Simulation summary

1. amorphous SiO2 with one OH group to six Si (modelled as Si36O75H6), one N2 molecule, at one cell's bottleneck, in a ring of 7 Si and 7 O atoms, centred 2.01 Å from the nearest atom of the undisturbed glass, closest contact N to O 2.50 Å: transition-state theory on r2SCAN+rVV10 (remark: not checked against measurements; the glass is a bond-switching model; uncertain by an order of magnitude or more; a real film may be far more permeable) common logarithm of that cell's permeation coefficient in mol/(m s Pa) for a dilute gas at 25 °C -34.7, common logarithm of that cell's permeation coefficient in mol/(m s Pa) for a dilute gas at 200 °C -27.4, common logarithm of that cell's permeation coefficient in mol/(m s Pa) for a dilute gas at 400 °C -23.6
2. an isolated pair of neutral Mn and Br atoms, lowest electronic state found, positive if the Br end is positive: scalar-relativistic r2SCAN μ(R = 2 Å) -0.50 D
3. aqueous equilibrium [AgCl2]⁻ + Cl⁻ + H2O ⇌ [AgCl3(H2O)]²⁻: PBE0-D3(BJ)/SMD//B3LYP-D4 with 12 explicit outer waters (remark: the same calculation in ωB97M-V/SMD missed its lab check; the method's mean absolute error on like measurements is 2.2 log units) binding constant expressed as log10 K at 25 °C -4.3
4. Si0.5Ge0.5(100)-(2×1), with one Cl on each dimer atom, Ge2H6 adsorbed, 1.22 nm² cell, gas at 10 Pa: transition-state theory on HSE06-D3(BJ)//r2SCAN+rVV10 (remark: not checked against measurements; a lower, reacted state exists; one random arrangement of the alloy) log10 of the equilibrium fractional coverage by the intact molecule at 250 °C, ignoring reactions -8.9
5. anatase-phase TiO2 with 4 Al substituted for Ti and 2 O atoms removed in a cell of 8 formula units, space group P1, fully optimized lattice, most stable atomic arrangement found, axes referred to ideal anatase with a ≤ b: LDA (remark: the same calculation in r2SCAN+rVV10 missed its lab check; the anatase cell is probably only metastable; the anatase cell is partly reconstructed) frequency of the a-polarised soft phonon 73 1/cm, soft TO mode frequency for E ∥ b 73 1/cm, c-axis soft-mode frequency 308 1/cm, soft-mode dielectric strength normalised to the sum over all polar phonons (E ∥ a) 0.12, soft-mode fraction of the ionic dielectric constant along b 0.13, ratio of the soft-mode dielectric strength to the ionic permittivity along c 0.16
6. CH2NH2* → CHNH2* + H* on Al/Ni-terminated NiAl(110): harmonic transition-state theory on rev-vdW-DF2 (remark: this method missed its lab check on barriers) log10 of the forward rate constant in s⁻¹ at 200 °C 6.6, log10 of the forward rate constant in s⁻¹ at 300 °C 7.6, log10 of the forward rate constant in s⁻¹ at 400 °C 8.4, log10(k_rev/s⁻¹) at 300 °C, per site at unit coverages 9.1
7. AlBrI_ads → AlI_ads + Br_ads on aluminum-terminated Al3Ti(110): optB88-vdW//rev-vdW-DF2 (remark: the same calculation in rev-vdW-DF2 missed its lab check; the top lies below the separated reactants or products) intrinsic activation energy of the surface step, from the adsorbed reactant 0.33 eV
8. 4H-CSi, Ti-C pair (Ti_Si–C_Si), 4H, q = 0, C1 defect symmetry: RPBE at r2SCAN's lattice (remark: the defect has a further local mode, which wasn't calculated) mean C–C distance (defect C to 3 neighbours) 1.647 Å
9. benzene adsorbed on amorphous Si2N2O with 1.7 NH2, 3.4 OH and 3.4 NH per nm², coverage 0.85 per nm², intact: ωB97M-V//r2SCAN+rVV10 (remark: not checked against measurements; one small patch, and a learned potential made the glass; the surface is metastable, as it has a lower form) adsorption energy (negative if bound) -0.52 eV
10. orthorhombic Si2Ti (Fddd, #70), dissolved Rh, chemical-potential range limited by precipitation of the pure elements or by vacancies forming spontaneously, without other compounds as competing phases: RPBE on r2SCAN geometries (remark: the same calculation in r2SCAN missed its lab check; this route is in doubt) activation energy for Ti-vacancy-mediated diffusion at equilibrium under Ti-rich conditions, referenced to the most stable site 7.70 eV, equilibrium E_a for Si-vacancy-assisted diffusion from the ground-state site, Ti-rich 1.77 eV, equilibrium E_a for Ti-vacancy-assisted diffusion from the ground-state site, Si-rich 5.64 eV, activation energy for Si-vacancy-mediated diffusion at equilibrium under Si-rich conditions, referenced to the most stable site 4.36 eV
11. β-Si3N4 (P63/m), vacancy of Si, in its lowest form at each charge: HSE06 (remark: the supercell may bias an open shell's anisotropy; not checked against measurements) dE_f/dε for biaxial strain in the (001) plane, tension positive, q = 0 84 meV/%, dE_f/dε for uniaxial stress ∥ [100] (ε > 0 in tension, q = 0, min. over orientations) -22 meV/%, rate of change of the formation energy with uniaxial-stress tensile strain along [100], q = 0, highest value over orientations 115 meV/%
12. cubic zinc-blende AlN with 12.5% of the cations substituted by Be and 12.5% by Si, 0 GPa, Al36Be6Si6N48 quasirandom supercell, single configuration: r2SCAN+rVV10 effective coordination number around N 3.9, d_mean(N), bond length 1.852 Å
13. isolated neutral Li–Au atom pair, lowest potential curve found, separated-atom asymptote set to zero: scalar-relativistic CCSD(T) (remark: not checked against measurements) pair potential V(r) at r = 1.5 Å 1.360 eV, pair potential V(r) at r = 1.6 Å -0.233 eV, pair potential V(r) at r = 1.8 Å -2.074 eV
14. non-crystalline In–Ga–Zn oxide with [In]:[Ga]:[Zn] = 1:4:1, Ga atom (neighbours O at 1.85, 1.87, 1.88 and 1.95 Å; nearest metal Ga at 2.93 Å; 5.34 Å from the defect) at an O vacancy (charge +1; the missing O was bonded to 3 Ga; nearest metals Ga at 1.8 Å, Ga at 2.4 Å, Ga at 2.8 Å, Ga at 2.9 Å and Ga at 3.1 Å): r2SCAN (remark: a learned potential made the glass; this form is never the stable one in HSE06) local s spin magnetization inside the PAW sphere 0.003 electrons, n_p↑ − n_p↓ within the atomic PAW sphere 0.002 electrons, l = 2 spin population in the atom's PAW augmentation sphere 0.000 electrons
15. interstitial F in amorphous In-Ga-Zn-O with an In:Ga:Zn atomic ratio of 5:1:3, q = -1, fluoride, d(F–In) = 2.12 Å, d(F–Zn) = 2.12 Å: r2SCAN (remark: a learned potential made the glass) highest local vibrational mode frequency of the defect (harmonic, frozen host) 391 1/cm, atoms-in-molecules (AIM) charge on that fluorine atom -0.80 e
16. HiPr-amd adsorbed on Cu(111), HiPr-amd: N,N'-diisopropylacetamidine: rev-vdW-DF2 (remark: this method missed its lab check) adsorption energy E_ads (negative = bound) -1.07 eV, reaction energy to form it from the gases CH4, NH3 and H2 5.62 eV